gas-phase dissociative ionization e⁻ + AuMe(CNMe) → AuMe + CNMe⁺ + 2 e⁻, CNMe: methyl isocyanide; r2SCAN-D4//ωB97X-D3(BJ) (remark: not checked against measurements); thermodynamic threshold (T = 0 K) 13.05 eV
electron-impact fragmentation of TiCl₄(OH₂) gas into the cation TiCl₃(OH₂)⁺ and the atomic anion Cl⁻; r2SCAN-D4//ωB97X-D3(BJ) (remark: not checked against measurements); thermodynamic threshold (T = 0 K) 7.30 eV
gas-phase dissociative electron attachment e⁻ + SnH2(py) → SnH(py)⁻ + H, py: pyridine; B2GP-PLYP-D3(BJ)//ωB97X-D3(BJ) (remark: not checked against measurements; a ground state's spin is unsure); thermodynamic threshold (T = 0 K) 2.05 eV
gas-phase ion-pair formation e⁻ + V(O)Me2 → V(O)Me⁺ + CH3⁻ + e⁻; ωB97M-V//ωB97X-D3(BJ) (remark: not checked against measurements); thermodynamic threshold (T = 0 K) 10.19 eV
the gas-phase dissociative electron attachment e⁻ + TiCpF2 → TiCpF + F⁻; r2SCAN-D4//ωB97X-D3(BJ) (remark: not checked against measurements); thermodynamic threshold (T = 0 K) 2.98 eV
the gas-phase dissociative electron attachment e⁻ + BI → B⁻ + I; PBE0-D3(BJ)//ωB97X-D3(BJ) (remark: not checked against measurements); thermodynamic threshold (T = 0 K) 3.02 eV
gas-phase dissociative ionization e⁻ + CF3NO → CF2NO⁺ (much stretched) + F + 2 e⁻, parent molecule: trifluoronitrosomethane; PBE0-D3(BJ)//ωB97X-D3(BJ) (remark: a ground state's spin is unsure; DFT may falsely share the charge between the ion's pieces); thermodynamic threshold (T = 0 K) 13.90 eV
electron-impact fragmentation of NbF₂Cl gas into the cation NbFCl⁺ and the atomic anion F⁻; CCSD(T)//ωB97X-D3(BJ) (remark: not checked against measurements); thermodynamic threshold (T = 0 K) 10.69 eV
electron-impact fragmentation of MoOF gas into the cation MoF⁺ and the atomic anion O⁻; PBE0-D3(BJ)//ωB97X-D3(BJ) (remark: not checked against measurements); thermodynamic threshold (T = 0 K) 12.91 eV
gas-phase reaction e + AlCl(SH) → SH⁺ + AlCl + 2e; PBE0-D3(BJ)//ωB97X-D3(BJ) (remark: not checked against measurements); thermodynamic threshold (T = 0 K) 12.50 eV
gas-phase dissociative ionization e⁻ + SiMe3(OEt) → SiMe3⁺ + OEt + 2 e⁻; ωB97M-V//ωB97X-D3(BJ) (remark: not checked against measurements; a structure keeps a stray imaginary mode); thermodynamic threshold (T = 0 K) 11.10 eV
gas-phase dissociative ionization e⁻ + GeMeBr3 → GeBr3⁺ + CH3 + 2 e⁻; B2GP-PLYP-D3(BJ)//ωB97X-D3(BJ) (remark: not checked against measurements); thermodynamic threshold (T = 0 K) 11.21 eV
gas-phase dissociative ionization e⁻ + BMe(NH3) → B(NH3) + CH3⁺ + 2 e⁻; B2GP-PLYP-D3(BJ)//ωB97X-D3(BJ) (remark: not checked against measurements); thermodynamic threshold (T = 0 K) 13.42 eV
dissociative ionization of gaseous Ru(CO)₄(NH₃) to Ru(CO)₄⁺ + NH₃ + 2e⁻ by electron impact; B2GP-PLYP-D3(BJ)//ωB97X-D3(BJ) (remark: not checked against measurements); thermodynamic threshold (T = 0 K) 8.71 eV
the gas-phase ion-pair formation e⁻ + GeHI3 → GeHI2⁺ + I⁻ + e⁻; CCSD(T)//ωB97X-D3(BJ) (remark: not checked against measurements); thermodynamic threshold (T = 0 K) 7.11 eV
gas-phase dissociative ionization e⁻ + TeEtF → TeEt + F⁺ + 2 e⁻; B2GP-PLYP-D3(BJ)//ωB97X-D3(BJ) (remark: not checked against measurements); thermodynamic threshold (T = 0 K) 20.88 eV
gas-phase dissociative ionization e⁻ + SiMe3(iPr) → SiMe2(iPr)⁺ + CH3 + 2 e⁻; r2SCAN-D4//ωB97X-D3(BJ) (remark: not checked against measurements); thermodynamic threshold (T = 0 K) 9.79 eV
dissociative electron attachment to gas-phase SbO(OH)₂ forming OH⁻ and SbO(OH); PBE0-D3(BJ)//ωB97X-D3(BJ) (remark: not checked against measurements); thermodynamic threshold (T = 0 K) 0.34 eV
the gas-phase dissociative electron attachment e⁻ + GaF2Cl → GaFCl + F⁻; PBE0-D3(BJ)//ωB97X-D3(BJ) (remark: not checked against measurements); thermodynamic threshold (T = 0 K) 1.76 eV
electron-attachment-induced fragmentation of vapor-phase TeI₃ into TeI₂⁻ and neutral I; ωB97M-V//ωB97X-D3(BJ) (remark: not checked against measurements); thermodynamic threshold (T = 0 K) -2.23 eV
electron-attachment-induced fragmentation of vapor-phase MoO₂ClI into MoO₂I⁻ and neutral Cl; PBE0-D3(BJ)//ωB97X-D3(BJ) (remark: not checked against measurements); thermodynamic threshold (T = 0 K) 1.54 eV
the gas-phase dissociative electron attachment e⁻ + SnH2F → SnH2 + F⁻; B2GP-PLYP-D3(BJ)//ωB97X-D3(BJ) (remark: not checked against measurements); thermodynamic threshold (T = 0 K) 0.48 eV
the gas-phase dissociative electron attachment e⁻ + HfEtCl2 → HfCl2 + C2H5⁻; PBE0-D3(BJ)//ωB97X-D3(BJ) (remark: not checked against measurements); thermodynamic threshold (T = 0 K) 3.33 eV
gas-phase dissociative ionization e⁻ + AgCl(CNMe) → AgCl⁺ + CNMe + 2 e⁻, CNMe: methyl isocyanide; ωB97M-V//ωB97X-D3(BJ) (remark: not checked against measurements); thermodynamic threshold (T = 0 K) 11.38 eV
electron-attachment-induced fragmentation of vapor-phase LaCl₃ into LaCl₂⁻ and neutral Cl; CCSD(T)//ωB97X-D3(BJ) (remark: not checked against measurements); thermodynamic threshold (T = 0 K) 3.81 eV
the gas-phase dissociative electron attachment e⁻ + AsH2(OtBu) → AsH(OtBu)⁻ + H; r2SCAN-D4//ωB97X-D3(BJ) (remark: not checked against measurements); thermodynamic threshold (T = 0 K) 1.85 eV
the gas-phase dissociative ionization e⁻ + Nb(O)Me3 → Nb(O)Me2 + CH3⁺ + 2 e⁻; CCSD(T)//ωB97X-D3(BJ) (remark: not checked against measurements; some of this molecule's thresholds have a large triples correction); thermodynamic threshold (T = 0 K) 12.93 eV
gas-phase dissociative electron attachment e⁻ + TiCpH → TiCp + H⁻; B2GP-PLYP-D3(BJ)//ωB97X-D3(BJ) (remark: not checked against measurements; a ground state's spin is unsure); thermodynamic threshold (T = 0 K) 2.60 eV
the gas-phase dissociative electron attachment e⁻ + MgCp(SH) → MgCp + SH⁻; PBE0-D3(BJ)//ωB97X-D3(BJ) (remark: not checked against measurements); thermodynamic threshold (T = 0 K) 1.35 eV
gas-phase ion-pair formation e⁻ + GeCl2(PMe3) → GeCl(PMe3)⁺ + Cl⁻ + e⁻; PBE0-D3(BJ)//ωB97X-D3(BJ) (remark: not checked against measurements); thermodynamic threshold (T = 0 K) 6.50 eV
gas-phase ion-pair formation e⁻ + SnMeI → SnI⁺ + CH3⁻ + e⁻; r2SCAN-D4//ωB97X-D3(BJ) (remark: not checked against measurements); thermodynamic threshold (T = 0 K) 9.28 eV
appearance of H⁺ from gaseous GeHFCl under electron impact (co-products: GeFCl + 2 e⁻); B2GP-PLYP-D3(BJ)//ωB97X-D3(BJ) (remark: not checked against measurements); thermodynamic threshold (T = 0 K) 14.69 eV